Computed values

We ran r2SCAN+rVV10 on a (Si2Ga)≡N• dangling bond near the Si3N4/polar GaN interfaces (1.5 Å into the amorphous Si3N4 from interface 1, the Ga face, (0001), of GaN against Si3N4, total charge 0, reaction: N• + H2 → N-H + H) (remark: one path at one site in one model; the released atom ends up bonded, not free; not checked against measurements) and found that its reverse barrier is 1.84 eV.
When threefold-coordinated Si atom bonded to two Si and one O, close to the SiO2/Si(001) interface (1.2 Å into the Si from interface 1, total charge 0, reaction: Si• + H2O → Si-OH + H) is calculated with RPBE (remark: one path at one site in one model; the released atom ends up bonded, not free; an end point may not be fully relaxed; more than one step, with one saddle converged; not checked against measurements), the reverse barrier is 1.18 eV.
We ran DFT (r2SCAN) on a dangling bond on an N atom bonded to two Ga atoms and one Al atom close to the Al0.25Ga0.75N(0001)/Al2O3 interface (1.1 Å into the Al0.25Ga0.75N from interface 2, the N face, (000-1), of Al0.25Ga0.75N against Al2O3, total charge 0, reaction: N• + H2 → N-H + H) (remark: one path at one site in one model; a doubtful saddle; no saddle lies above both ends; not checked against measurements) and found that its reverse barrier is 0.53 eV.
We ran HSE06-D3(BJ)//r2SCAN+rVV10 on the etch step (*N)SiF3 + PF5(g) → *N(PF4) + SiF4(g) (PF5 breaking the last Si-N back bond; once the site has reacted with 2 HF; the site also has a dative bond) on β-Si3N4(0001) terminated with 6.0 NH2/nm² and 6.0 NH/nm² (1.50 nm² supercell) (remark: r2SCAN+rVV10 missed its lab check on barriers; a higher saddle may lie on the way; other bonds change too; the by-product is still bonded; the reference surface relaxed to a lower form) and found that its reverse barrier (from the adsorbed products) is 1.39 eV.
When a dangling bond on a Si atom with two Si-Ge bonds and one Si-O bond near the interface of a HfO2/SiO2 gate stack on Si0.75Ge0.25(001) pseudomorphically strained to Si (0.4 Å into the Si0.75Ge0.25 from interface 4, the lower (001) face of Si0.75Ge0.25 against SiO2, total charge +1, reaction: Si-H → bare Si + H in a nearby bond) is calculated with hybrid DFT (HSE06) (remark: one path at one site in one model; this method missed its lab check), the reverse barrier is 1.00 eV.
We ran ωB97M-V//r2SCAN+rVV10 on the etch step (*O)2SiF2 + HF(g) + HF(g) → (*O)SiF3 + *OH + HF(g) (HF breaking the Si-O back bond, with a second HF as the proton's relay) on OH-covered SiO2 (0001) surface (α-quartz model) with 9.7 silanediol-type hydroxyls per nm², counted as OH (1.44 nm² supercell) (remark: r2SCAN+rVV10 missed its lab check on barriers; a higher saddle may lie on the way; the saddle covers only a later part of the step; the saddle covers only part of the step) and found that its reverse barrier (from the adsorbed products) is 0.70 eV.
We ran HSE06-D3(BJ)//r2SCAN+rVV10 on the etch step (*Si)3SiF + F(g) → (*Si)2SiF2 + *Si• (F• breaking the Si-Si back bond) on Si(111) covered by 1 ML H (one per top Si atom) (1.15 nm² supercell) (remark: this method missed its lab check on barriers; a barrierless path may exist; its electronic state is in doubt; semilocal DFT tends to lower or remove radicals' barriers; the etchant has already bound at the start; the saddle covers only part of the step; the saddle may be that of another motion) and found that its reverse barrier (from an intermediate) is 0.95 eV.
When a Ge dangling bond back-bonded to three O atoms near the GeO2/Ge(001) interface (3.7 Å into the amorphous GeO2 from interface 2, total charge 0, reaction: Ge-H + H′2 → Ge-H′ + HH′) is calculated with DFT (r2SCAN) (remark: one path at one site in one model; the products have a lower arrangement; not checked against measurements), the reverse barrier is 2.86 eV and the reaction energy (final less initial state) is 0.29 eV.
We ran RPBE//r2SCAN+rVV10 on the reaction SnH3* + H* → SnH2* + H2(g) (elimination from an adsorbed fragment; the group's H leaves with the other site's H) at neighbouring atoms of two dimers in one row (Ge-SnH3 and Ge-H) on otherwise H-terminated Si(001)-(2×1) (2.36 nm² supercell) (remark: not checked against measurements; a spin crossing wasn't calculated; its electronic state is in doubt; the path's product lies well above the lowest) and found that its reverse barrier (from the adsorbed products) is 0.06 eV.
We ran DFT (r2SCAN) on an O vacancy near the interface of amorphous Al2O3 on amorphous InGa3Zn2O8 (0.8 Å into the amorphous InGa3Zn2O8 from interface 2, total charge +2, reaction: H in the O vacancy + H on a nearby anion → the vacancy + H2) (remark: one path at one site in one model; not checked against measurements) and found that its reverse barrier is 1.12 eV.
We ran RPBE on oxygen vacancy near the a-Al2O3/a-In3GaZn2O8 interface (6.6 Å into the amorphous In3GaZn2O8 from interface 2, total charge 0, reaction: the O vacancy + H2 → 2 H on its cations) (remark: one path at one site in one model; the H2 is bound to the site; an end point may not be fully relaxed; more than one step, with one saddle converged; not checked against measurements) and found that its reverse barrier is 0.79 eV.
When a Si dangling bond (backed by three C) near the interface of SiO2 on the polar faces of 4H-SiC (model 3) (0.6 Å into the 4H-SiC from interface 1, the Si face, (0001), of 4H-SiC against SiO2, total charge 0, reaction: Si• + H2 → Si-H + H) is calculated with HISS (remark: one path at one site in one model; the released atom ends up bonded, not free; the same calculation in HSE06 missed its lab check), the reverse barrier is 2.61 eV.
We ran DFT (r2SCAN) on regular O site near the interface between amorphous InGaZnO4 and amorphous SiO2 on top of it (3.1 Å into the amorphous InGaZnO4 from interface 2, total charge +1, reaction: O-H → H on another O, sought towards the channel's middle) (remark: one path at one site in one model; not checked against measurements) and found that its reverse barrier is 0.08 eV.
We ran ωB97M-V//r2SCAN+rVV10 on the etch step *AlCl2 + Cl2(g) → *AlCl2-Cl + Cl (on 1 Al and 1 N) (Cl2 splitting its Cl-Cl bond; once the site has reacted with 2 Cl2) on clean (10-10) surface of AlN (0.93 nm² supercell) (remark: not checked against measurements; a barrierless path may exist; a higher saddle may lie on the way; a lower path may exist; other bonds change too; the product is barely a minimum; the product isn't quite the equation's; the saddle covers only a later part of the step; the saddle covers only part of the step) and found that its reverse barrier is 0.00 eV.
When the etch step (*C)SiH3 + H(g) → *C• + SiH4(g) (H• breaking the last Si-C back bond, from the Si side; once the site has reacted with 2 H2) on 4H-SiC(0001), with one H on each top Si atom (0.98 nm² cell) is calculated with HSE06-D3(BJ)//r2SCAN+rVV10 (remark: this method missed its lab check on barriers; a lower path may exist; may include the relief of strain in an etched pit; on the hexagonally stacked one of this polytype's two terraces; other bonds change too; semilocal DFT tends to lower or remove radicals' barriers), the reverse barrier (from an intermediate) is 2.22 eV.
When oxygen vacancy near the a-HfO2/a-InGa3Zn2O8 interface (2.6 Å into the amorphous InGa3Zn2O8 from interface 2, total charge +1, reaction: H in the O vacancy → the vacancy + H on a nearby anion) is calculated with DFT (r2SCAN) (remark: one path at one site in one model; the products have a lower arrangement; not checked against measurements), the reverse barrier is 0.34 eV and the reaction energy (final less initial state) is 1.14 eV.
When the etch step *Sr + *OH + HF(g) + H2O(g) → *Sr-F + H2O(g) + H2O(g) (HF turning OH into H2O, with H2O as the proton's relay, with its F going to Sr) on hydroxylated tetragonal SrTiO3(001), SrO-ended, with 3.3 OH that bridge two Sr and 3.3 lattice OH per nm² (1.21 nm² supercell) is calculated with rev-vdW-DF2//r2SCAN+rVV10 (remark: not checked against measurements; a higher saddle may lie on the way; the saddle covers only a later part of the step; the saddle covers only part of the step; the saddle may be that of another motion; the surface is metastable, as it has a lower form), the reverse barrier (from the adsorbed products) is 0.03 eV.
When an O vacancy near the interface of HfO2 on Si(001) (1.1 Å into the amorphous HfO2 from interface 1, the upper (001) face of Si against HfO2, total charge +1, reaction: H in the O vacancy → the vacancy + H on a nearby anion) is calculated with DFT (r2SCAN) (remark: one path at one site in one model; the products have a lower arrangement; not checked against measurements), the reverse barrier is 1.06 eV and the reaction energy (final less initial state) is 0.45 eV.
When the etch step COF2(g) → COF (on 1 O and 1 Zn) + F (on 2 Zn) (COF2 breaking its C-F bond) on pristine wurtzite ZnO(10-10) (cell area 1.34 nm²) is calculated with HSE06-D3(BJ)//r2SCAN+rVV10 (remark: not checked against measurements; the path starts from an adduct; the saddle covers only a later part of the step; the saddle covers only part of the step), the reverse barrier is 1.10 eV.
When the reaction SiH4(g) → SiH3* + H* (dissociative adsorption; SiH3 goes to the Ga adatom and H to the Ga rest atom) at an adatom and the nearest rest atom (bare Ga and bare Ga) on clean GaN(0001)-(2×2) surface with Ga adatoms (1.05 nm² supercell) is calculated with HSE06-D3(BJ)//r2SCAN+rVV10 (remark: r2SCAN+rVV10 missed its lab check on barriers; other bonds change too; the product isn't quite the equation's), the reverse barrier is 1.20 eV.
When nitrogen vacancy near the Si3N4/Si(001) interface (2.1 Å into the amorphous Si3N4 from interface 1, total charge +2, reaction: H in the N vacancy → the vacancy + H on a nearby anion) is calculated with hybrid DFT (HSE06) (remark: one path at one site in one model; more than one step, with one saddle converged; the products have a lower arrangement; not checked against measurements), the reverse barrier is 0.90 eV.
When V_O near the a-HfO2/1L-WSe2 interface (2.0 Å into the amorphous HfO2 from interface 1, total charge 0, reaction: the O vacancy + H2 → 2 H on its cations) is calculated with HSE06+D3(BJ) (remark: one path at one site in one model; the H2 is bound to the site; a doubtful saddle; no saddle lies above both ends; not checked against measurements), the reverse barrier is 1.81 eV.
When a Si dangling bond (backed by two Si and one Ge, a model of the Pb1 centre) near the interface of SiO2 on Si0.75Ge0.25(001) strained to Si (1.0 Å into the Si0.75Ge0.25 from interface 1, total charge 0, reaction: Si• + HF → Si-F + H) is calculated with r2SCAN+rVV10 (remark: one path at one site in one model; a route with other bond changes is lower; an end point may not be fully relaxed; more than one step, with one saddle converged; not checked against measurements), the reverse barrier is 1.12 eV.
When the etch step *ReO + *O → ReO2(g) (the Re is an adatom, and takes O from the terrace) on Re(0001) with 8.6 O per nm² on its terrace (1.05 nm² cell) is calculated with r2SCAN+rVV10 (remark: not checked against measurements; a structure isn't fully relaxed), the reverse barrier (from the adsorbed products) is 0.56 eV.